Calculated properties

Q: What does AM05 give for Y6Cu6InGe2 (C2/m)?
A: The computed E$_{gap}$ is 0.00 eV.

Q: What does B1WC give for CsKNa2TeSe (Pm)?
A: The computed E$_{gap}$ is 2.73 eV.

Task: estimate the HISS result for the (100) surface of In2Al3Sb5 (I-4m2) (4.5 Å film).
Answer: computed E$_{gap}$ 2.00 eV

Task: estimate the WC result for NaTlO2 (I41/amd).
Answer: computed E$_{gap}$ 0.82 eV

Q: What does r²SCAN+D4 give for Mg$_{3}$CdCu$_{6}$Ga$_{2}$ (P3m1)?
A: The computed E$_{gap}$ is 0.00 eV.

Q: What does HISS give for the (11-20) surface of CsInVCl6 (P312) (13.0 Å film) (remark: not the ground state)?
A: The computed E$_{gap}$ is 3.31 eV.

Task: estimate the HSE06 hybrid DFT result for Co$_{2}$NiCu$_{3}$ (11$\bar{2}$0) (P3m1) (6.2 Å film).
Answer: computed E$_{gap}$ 0.00 eV

Q: What does HISS give for the (110) surface of MgSnSb2 (I-42d) (9.2 Å film)?
A: The computed E$_{gap}$ is 1.08 eV.

Q: What does rev-vdW-DF2 give for LaRhGe (I4$_{1}$md)?
A: The computed E$_{gap}$ is 0.00 eV.

Task: estimate the HISS+SOC result for Sr$_{2}$ZnPBi (010) (P2$_{1}$/m) (6.7 Å film).
Answer: computed E$_{gap}$ 1.17 eV

Q: What does AM05 give for Ni$_{4}$AuSn (C2/m)?
A: The computed E$_{gap}$ is 0.00 eV.

Task: estimate the HSE06 hybrid DFT result for CaMg$_{5}$Pt$_{6}$ (Cmmm).
Answer: computed E$_{gap}$ 0.00 eV

Q: What does r2SCAN meta-GGA give for Ba$_{2}$CuAu$_{3}$P$_{8}$ (C2)?
A: The computed E$_{gap}$ is 0.40 eV.

Task: estimate the r2SCAN meta-GGA result for Au$_{2}$Zn$_{3}$ (0001) (P$\bar{3}$m1) (10.6 Å film).
Answer: computed E$_{gap}$ 0.00 eV

Q: What does HSE06 hybrid DFT give for the (010) surface of Ti6WIr5 (Cmmm) (19.3 Å film)?
A: The computed E$_{gap}$ is 0.00 eV.

Q: What does HSE06 hybrid DFT give for Ru$_{3}$GaAl$_{2}$ (010) (Cmmm) (12.6 Å film)?
A: The computed E$_{gap}$ is 0.00 eV.